First-principles data

1. heavily Nb-doped In<sub>2</sub>O<sub>3</sub> (Ia-3) with 1.56% substitution on the In sublattice (4.8×10²⁰ cm⁻³), periodic array of neutral dopants, site beside 6 O, at the undoped r2SCAN lattice, site symmetry 2: r²SCAN (remark: not checked against measurements) linear lattice strain per dopant density 2.52 Å³, computed change in the band gap from the dopants' lattice strain alone -0.020 eV